According to r²SCAN, Ca3Pt4Zn4 (space group Immm) has a plasma frequency of 4.10 eV, a rms Fermi velocity of 5.69 ×10⁵ m/s, a resistivity times mean free path of 18.1 ×10⁻¹⁶ Ω m², a lowest plasma frequency of 3.64 eV, a highest plasma frequency of 4.70 eV and a resistivity times mean free path along best axis of 14.5 ×10⁻¹⁶ Ω m². At the r²SCAN level, orthorhombic Sr-Pt-Al compound SrPt3Al5 (space group Cmcm) shows a plasma frequency of 4.41 eV, a rms Fermi velocity of 6.22 ×10⁵ m/s, a resistivity times mean free path of 17.4 ×10⁻¹⁶ Ω m², a lowest plasma frequency of 2.54 eV, a highest plasma frequency of 5.68 eV and a resistivity times mean free path along best axis of 11.1 ×10⁻¹⁶ Ω m². At the r²SCAN level, orthorhombic ordered Ni2Ge0.5Si0.5 (space group Pnma) shows a plasma frequency of 2.87 eV, a rms Fermi velocity of 4.07 ×10⁵ m/s, a resistivity times mean free path of 26.2 ×10⁻¹⁶ Ω m², a lowest plasma frequency of 2.65 eV, a highest plasma frequency of 3.05 eV and a resistivity times mean free path along best axis of 23.3 ×10⁻¹⁶ Ω m². At the r²SCAN level, tetragonal Sc-Al compound ScAl8 (space group I4/mmm) shows a plasma frequency of 6.31 eV, a rms Fermi velocity of 7.68 ×10⁵ m/s, a resistivity times mean free path of 10.3 ×10⁻¹⁶ Ω m², a lowest plasma frequency of 5.76 eV, a highest plasma frequency of 6.57 eV and a resistivity times mean free path along best axis of 9.61 ×10⁻¹⁶ Ω m². According to r²SCAN, Y4Zn (space group C2/m) has a plasma frequency of 1.99 eV, a rms Fermi velocity of 2.34 ×10⁵ m/s, a resistivity times mean free path of 31.9 ×10⁻¹⁶ Ω m², a lowest plasma frequency of 1.27 eV, a highest plasma frequency of 2.63 eV and a resistivity times mean free path along best axis of 19.8 ×10⁻¹⁶ Ω m². At the r²SCAN level, trigonal Lu3As2Se (space group P-3m1) shows a plasma frequency of 4.20 eV, a rms Fermi velocity of 8.28 ×10⁵ m/s, a resistivity times mean free path of 23.6 ×10⁻¹⁶ Ω m², a lowest plasma frequency of 3.50 eV, a highest plasma frequency of 4.51 eV and a resistivity times mean free path along best axis of 20.7 ×10⁻¹⁶ Ω m². At the r²SCAN level, orthorhombic Ca2Au3In4Ge2 (calcium gold indium germanide) (space group Cmmm) shows a plasma frequency of 5.07 eV, a rms Fermi velocity of 8.04 ×10⁵ m/s, a resistivity times mean free path of 16.2 ×10⁻¹⁶ Ω m², a lowest plasma frequency of 3.70 eV, a highest plasma frequency of 5.85 eV and a resistivity times mean free path along best axis of 12.2 ×10⁻¹⁶ Ω m². According to r²SCAN, orthorhombic Ca-Ni-Rh compound Ca2Ni2Rh (space group Immm) has a plasma frequency of 3.45 eV, a rms Fermi velocity of 4.58 ×10⁵ m/s, a resistivity times mean free path of 21.0 ×10⁻¹⁶ Ω m², a lowest plasma frequency of 1.61 eV, a highest plasma frequency of 4.30 eV and a resistivity times mean free path along best axis of 14.6 ×10⁻¹⁶ Ω m². At the r²SCAN level, tetragonal SrFeRhSi2 (strontium iron rhodium silicide) (space group I-4m2) shows a plasma frequency of 2.24 eV, a rms Fermi velocity of 2.98 ×10⁵ m/s, a resistivity times mean free path of 30.4 ×10⁻¹⁶ Ω m², a lowest plasma frequency of 1.89 eV, a highest plasma frequency of 2.40 eV and a resistivity times mean free path along best axis of 26.7 ×10⁻¹⁶ Ω m². According to r²SCAN, tetragonal Ta-Co-Au compound Ta2Co2Au (space group P4/mbm) has a plasma frequency of 3.05 eV, a rms Fermi velocity of 2.98 ×10⁵ m/s, a resistivity times mean free path of 17.4 ×10⁻¹⁶ Ω m², a lowest plasma frequency of 2.57 eV, a highest plasma frequency of 3.85 eV and a resistivity times mean free path along best axis of 12.5 ×10⁻¹⁶ Ω m². According to r²SCAN, tetragonal Mn-Au-Zn compound MnAu4Zn5 (space group P4/mmm) has a plasma frequency of 5.90 eV, a rms Fermi velocity of 9.58 ×10⁵ m/s, a resistivity times mean free path of 14.1 ×10⁻¹⁶ Ω m², a lowest plasma frequency of 3.73 eV, a highest plasma frequency of 6.72 eV and a resistivity times mean free path along best axis of 11.1 ×10⁻¹⁶ Ω m². At the r²SCAN level, triclinic Ir-Cu-Zn compound Ir2Cu2Zn3 (space group P-1) shows a plasma frequency of 4.44 eV, a rms Fermi velocity of 4.71 ×10⁵ m/s, a resistivity times mean free path of 13.2 ×10⁻¹⁶ Ω m², a lowest plasma frequency of 3.79 eV, a highest plasma frequency of 4.92 eV and a resistivity times mean free path along best axis of 11.9 ×10⁻¹⁶ Ω m². According to r²SCAN, tetragonal ordered BaMg0.75Zn0.25 (space group P4/mmm) has a plasma frequency of 3.67 eV, a rms Fermi velocity of 5.21 ×10⁵ m/s, a resistivity times mean free path of 19.5 ×10⁻¹⁶ Ω m², a lowest plasma frequency of 3.22 eV, a highest plasma frequency of 3.87 eV and a resistivity times mean free path along best axis of 17.6 ×10⁻¹⁶ Ω m². At the r²SCAN level, orthorhombic Sc-Pd compound Sc5Pd2 (space group Ibam) shows a plasma frequency of 1.83 eV, a rms Fermi velocity of 1.62 ×10⁵ m/s, a resistivity times mean free path of 26.5 ×10⁻¹⁶ Ω m², a lowest plasma frequency of 1.47 eV, a highest plasma frequency of 2.33 eV and a resistivity times mean free path along best axis of 17.7 ×10⁻¹⁶ Ω m². According to r²SCAN, YNiZnGe2 (space group I-4m2) has a plasma frequency of 4.12 eV, a rms Fermi velocity of 7.05 ×10⁵ m/s, a resistivity times mean free path of 20.9 ×10⁻¹⁶ Ω m², a lowest plasma frequency of 3.54 eV, a highest plasma frequency of 4.39 eV and a resistivity times mean free path along best axis of 19.4 ×10⁻¹⁶ Ω m². At the r²SCAN level, tetragonal Pd-Cu-Bi compound Pd9Cu2Bi (space group P4/mmm) shows a plasma frequency of 3.09 eV, a rms Fermi velocity of 2.58 ×10⁵ m/s, a resistivity times mean free path of 16.8 ×10⁻¹⁶ Ω m², a lowest plasma frequency of 2.79 eV, a highest plasma frequency of 3.23 eV and a resistivity times mean free path along best axis of 15.7 ×10⁻¹⁶ Ω m². At the r²SCAN level, orthorhombic Pt-Au-In compound PtAu2In6 (space group Immm) shows a plasma frequency of 7.24 eV, a rms Fermi velocity of 12.1 ×10⁵ m/s, a resistivity times mean free path of 11.7 ×10⁻¹⁶ Ω m², a lowest plasma frequency of 7.04 eV, a highest plasma frequency of 7.43 eV and a resistivity times mean free path along best axis of 11.0 ×10⁻¹⁶ Ω m². According to r²SCAN, orthorhombic ZrAsSe (space group Immm) has a plasma frequency of 1.35 eV, a rms Fermi velocity of 3.39 ×10⁵ m/s, a resistivity times mean free path of 106 ×10⁻¹⁶ Ω m², a lowest plasma frequency of 0.68 eV, a highest plasma frequency of 2.05 eV and a resistivity times mean free path along best axis of 49.5 ×10⁻¹⁶ Ω m². At the r²SCAN level, orthorhombic Ca-Sn compound CaSn5 (space group Cmmm) shows a plasma frequency of 5.91 eV, a rms Fermi velocity of 9.01 ×10⁵ m/s, a resistivity times mean free path of 13.8 ×10⁻¹⁶ Ω m², a lowest plasma frequency of 5.27 eV, a highest plasma frequency of 6.21 eV and a resistivity times mean free path along best axis of 12.4 ×10⁻¹⁶ Ω m². At the r²SCAN level, monoclinic Pd-Au-Zn compound Pd8AuZn2 (space group C2/m) shows a plasma frequency of 4.08 eV, a rms Fermi velocity of 3.69 ×10⁵ m/s, a resistivity times mean free path of 13.5 ×10⁻¹⁶ Ω m², a lowest plasma frequency of 3.79 eV, a highest plasma frequency of 4.38 eV and a resistivity times mean free path along best axis of 12.1 ×10⁻¹⁶ Ω m². According to r²SCAN, cubic Ti3RhAl2N (titanium rhodium aluminum nitride) (space group Fd-3m) has a plasma frequency of 2.14 eV, a rms Fermi velocity of 2.07 ×10⁵ m/s and a resistivity times mean free path of 24.5 ×10⁻¹⁶ Ω m². According to r²SCAN, orthorhombic Sc2Pd5Si3 (scandium palladium silicide) (space group Cmc2_1) has a plasma frequency of 2.33 eV, a rms Fermi velocity of 2.66 ×10⁵ m/s, a resistivity times mean free path of 25.8 ×10⁻¹⁶ Ω m², a lowest plasma frequency of 1.20 eV, a highest plasma frequency of 3.26 eV and a resistivity times mean free path along best axis of 13.6 ×10⁻¹⁶ Ω m². At the r²SCAN level, orthorhombic BaPt2Ge2 (barium platinum germanide) (space group Cmcm) shows a plasma frequency of 2.73 eV, a rms Fermi velocity of 4.93 ×10⁵ m/s, a resistivity times mean free path of 34.5 ×10⁻¹⁶ Ω m², a lowest plasma frequency of 2.40 eV, a highest plasma frequency of 2.91 eV and a resistivity times mean free path along best axis of 30.2 ×10⁻¹⁶ Ω m². According to r²SCAN, orthorhombic Pd2P (palladium phosphide) (space group Pnma) has a plasma frequency of 3.89 eV, a rms Fermi velocity of 4.33 ×10⁵ m/s, a resistivity times mean free path of 15.4 ×10⁻¹⁶ Ω m², a lowest plasma frequency of 3.74 eV, a highest plasma frequency of 3.97 eV and a resistivity times mean free path along best axis of 14.9 ×10⁻¹⁶ Ω m². According to r²SCAN, LaIr2Si2 (space group P4/nmm) has a plasma frequency of 3.93 eV, a rms Fermi velocity of 4.44 ×10⁵ m/s, a resistivity times mean free path of 15.2 ×10⁻¹⁶ Ω m², a lowest plasma frequency of 2.23 eV, a highest plasma frequency of 4.55 eV and a resistivity times mean free path along best axis of 11.9 ×10⁻¹⁶ Ω m². At the r²SCAN level, tetragonal Sc-Mg-Au compound ScMg3Au12 (space group P4/mmm) shows a plasma frequency of 6.06 eV, a rms Fermi velocity of 8.44 ×10⁵ m/s, a resistivity times mean free path of 12.0 ×10⁻¹⁶ Ω m², a lowest plasma frequency of 4.91 eV, a highest plasma frequency of 6.56 eV and a resistivity times mean free path along best axis of 10.7 ×10⁻¹⁶ Ω m². According to r²SCAN, LaScNi2Sn2 (space group P-3m1) has a plasma frequency of 3.68 eV, a rms Fermi velocity of 5.17 ×10⁵ m/s, a resistivity times mean free path of 19.3 ×10⁻¹⁶ Ω m², a lowest plasma frequency of 3.39 eV, a highest plasma frequency of 3.81 eV and a resistivity times mean free path along best axis of 18.3 ×10⁻¹⁶ Ω m². At the r²SCAN level, tetragonal Sc-Mg-Cu-In compound ScMgCu4In2 (space group P4/mmm) shows a plasma frequency of 4.74 eV, a rms Fermi velocity of 7.11 ×10⁵ m/s, a resistivity times mean free path of 16.9 ×10⁻¹⁶ Ω m², a lowest plasma frequency of 4.20 eV, a highest plasma frequency of 4.99 eV and a resistivity times mean free path along best axis of 15.7 ×10⁻¹⁶ Ω m². According to r²SCAN, tetragonal Sc-Ti-Co-Rh compound ScTiCoRh (space group P4mm) has a plasma frequency of 3.24 eV, a rms Fermi velocity of 3.72 ×10⁵ m/s, a resistivity times mean free path of 18.5 ×10⁻¹⁶ Ω m², a lowest plasma frequency of 3.11 eV, a highest plasma frequency of 3.51 eV and a resistivity times mean free path along best axis of 17.4 ×10⁻¹⁶ Ω m². At the r²SCAN level, hexagonal Sr-Pd-In compound SrPd4In6 (space group P-6m2) shows a plasma frequency of 5.13 eV, a rms Fermi velocity of 7.91 ×10⁵ m/s, a resistivity times mean free path of 15.8 ×10⁻¹⁶ Ω m², a lowest plasma frequency of 4.14 eV, a highest plasma frequency of 6.69 eV and a resistivity times mean free path along best axis of 10.2 ×10⁻¹⁶ Ω m². At the r²SCAN level, SrPdPtIn (space group R3m) shows a plasma frequency of 5.25 eV, a rms Fermi velocity of 7.61 ×10⁵ m/s, a resistivity times mean free path of 14.4 ×10⁻¹⁶ Ω m², a lowest plasma frequency of 3.07 eV, a highest plasma frequency of 6.05 eV and a resistivity times mean free path along best axis of 11.4 ×10⁻¹⁶ Ω m². According to r²SCAN, LaNi2Cu (space group R-3m) has a plasma frequency of 3.32 eV, a rms Fermi velocity of 3.26 ×10⁵ m/s, a resistivity times mean free path of 15.6 ×10⁻¹⁶ Ω m², a lowest plasma frequency of 2.67 eV, a highest plasma frequency of 4.34 eV and a resistivity times mean free path along best axis of 9.67 ×10⁻¹⁶ Ω m².